An isolated [101̄0] wire in vacuum, 0.61 nm in diameter, of trigonal Ni₂Al₃ (P3̄m1, No. 164) (wire stoichiometry Al₉Ni₆, 15 atoms in the 1D unit cell) was studied in RPBE on rescaled r²SCAN geometries (remark: this method missed its lab check on elements' work functions), where its work function equals 4.17 eV.
Within RPBE//r²SCAN+rVV10, H/Rh(100) with 20.9 H atoms nm⁻² adsorbed on the originally clean surface (1.15 nm² supercell) (remark: r2SCAN+rVV10 missed its lab check on level shifts; r2SCAN+rVV10's magnetism here may be an artefact) is found to have a work function of 5.23 eV and a change in work function from the unmodified surface of 0.30 eV.
Within RPBE//r²SCAN+rVV10, H/Mo(100) with 15.2 H atoms nm⁻² adsorbed on the originally clean surface (0.79 nm² supercell) (remark: r2SCAN+rVV10 missed its lab check on level shifts; r2SCAN+rVV10's magnetism here may be an artefact) is found to have a work function of 4.72 eV and a change in work function from the unmodified surface of 0.81 eV.
I/Ir(100) with 0.9 I atoms nm⁻² adsorbed on the originally clean surface (1.18 nm² supercell) was studied in rev-vdW-DF2//r²SCAN+rVV10 (remark: r2SCAN+rVV10 missed its lab check on level shifts), where its work function equals 5.28 eV and its change in work function from the unmodified surface equals -0.52 eV.
Within PBEsol on rescaled r²SCAN geometries, a self-supporting film (orientation (111), thickness 0.35 nm) of cubic AuAl₂ (Fm3̄m, No. 225) (3 atomic planes, both surfaces ending in Al 0.87 Å above the adjacent Au plane as cut) (remark: this method missed its lab check on elements' work functions) is found to have a work function of 4.21 eV.
An isolated [110] wire in vacuum, 2 nm in diameter, of tetragonal WSi₂ (I4/mmm, No. 139) (wire stoichiometry W₃₆Si₇₀, 106 atoms in the 1D unit cell) was studied in PBEsol on rescaled r²SCAN geometries (remark: this method missed its lab check on elements' work functions), where its work function equals 4.47 eV.
Within r²SCAN+rVV10, I/Al(100) with 0.8 I atoms nm⁻² adsorbed on the originally clean surface (1.27 nm² supercell) (remark: this method missed its lab check on level shifts) is found to have a work function of 4.45 eV and a change in work function from the unmodified surface of 0.03 eV.
SiCl overlayer on Ti₅Si₃(0001) with both Si and Ti exposed (supercell area of 1.44 nm²) was studied in rev-vdW-DF2 (remark: the program warned about an electronic state), where its work function (0.7 per nm²) equals 4.78 eV, its mean Bader charge per adsorbate (0.7 per nm²) equals -0.94 e, its work function (2.1 per nm²) equals 4.63 eV, its mean Bader charge per adsorbate (2.1 per nm²) equals -0.73 e, its work function (11.1 per nm²) equals 5.30 eV and its mean Bader charge per adsorbate (11.1 per nm²) equals -0.26 e.
Within RPBE on rescaled r²SCAN geometries, a free-standing 2.9 nm thick (10-11) film of Ti (P63/mmc) (26 atomic layers, both faces Ti-terminated and cut 0.37 Å above the next layer) (remark: this method missed its lab check on elements' work functions) is found to have a work function of 3.91 eV.
A self-supporting film (orientation (101), thickness 0.75 nm) of tetragonal CuAl₂ (I4/mcm, No. 140) (atomic layers: 12, termination: Al on Cu (both surfaces), as-cut outer layer spacing: 0.34 Å, adsorbate: N (ordered, top surface), coverage: 4.3 atoms/nm²) was studied in r²SCAN (remark: this method missed its lab check on elements' work functions; partly reconstructed from the ideal cut), where its work function (mean of the top and bottom faces) equals 4.38 eV.
Within RPBE on rescaled r²SCAN geometries, a self-supporting film (orientation (101̄1), thickness 0.42 nm) of hexagonal Re (P6₃/mmc, No. 194) (4 atomic layers, Re termination top and bottom, bulk-truncated d12 = 0.35 Å) (remark: this method missed its lab check on elements' work functions) is found to have a work function of 4.65 eV.
an adlayer of MeCp on Al-terminated D023-ZrAl3(110) (2.45 nm² cell) was studied in rev-vdW-DF2, where its work function (1.6 per nm²) equals 3.79 eV, its mean Bader charge per adsorbate (1.6 per nm²) equals -0.80 e, its work function (2.0 per nm²) equals 3.82 eV, its mean Bader charge per adsorbate (2.0 per nm²) equals -0.81 e, its work function (2.4 per nm²) equals 3.82 eV and its mean Bader charge per adsorbate (2.4 per nm²) equals -0.80 e.
Within PBEsol on rescaled r²SCAN geometries, an isolated [001] wire in vacuum, 0.74 nm in diameter, of orthorhombic Cu₃Al (Pmmn, No. 59) (stoichiometry Al₄Cu₁₂, 16 atoms per cell along the wire, b longer than a) (remark: this method missed its lab check on elements' work functions) is found to have a work function of 4.55 eV.
A self-supporting film (orientation (010), thickness 3 nm) of orthorhombic NiSi (Pnma, No. 62) (thickness: 18 atomic layers, adsorbate: N (ordered, top side only), coverage: 3.5 atoms/nm²) was studied in RPBE on rescaled r²SCAN geometries (remark: this method missed its lab check on elements' work functions), where its work function (mean of the top and bottom faces) equals 4.58 eV.